Simulation summary

one Ca atom on free-standing pristine monolayer 1T-HfS2, at the transition state for passing through | r2SCAN+rVV10 (remark: the spin state depends on the k-mesh) | Hirshfeld moment of Ca 0.00 μB | net spin moment 0 μB